rhombohedral Al₄P₂AsSb (space group R3m), +1.5% equibiaxial strain in (0001) | PBEsol | lowest Γ-point phonon frequency excluding acoustic modes (imaginary reported as negative): 49.86 cm⁻¹ | mean κ_lat (T = 300 K): 23.14 W m⁻¹ K⁻¹ | basal-plane (⊥ c) lattice thermal conductivity at T = 300 K: 29.47 W m⁻¹ K⁻¹ | lattice thermal conductivity (κxx + κyy + κzz)/3 at 300 K with one isotope per element: 23.30 W m⁻¹ K⁻¹
ScPt2Sn (space group P4/mmm) | HSE06 | lowest Γ-point phonon frequency excluding acoustic modes (imaginary reported as negative): -33.32 cm⁻¹
Cs2MgSiS4 (space group I-42m) | HSE06 | lowest Γ-point phonon frequency excluding acoustic modes (imaginary reported as negative): 17.27 cm⁻¹
cubic KYRuH₆ (space group F4̄3m) | PBE0 | lowest Γ-point phonon frequency excluding acoustic modes (imaginary reported as negative): 114.1 cm⁻¹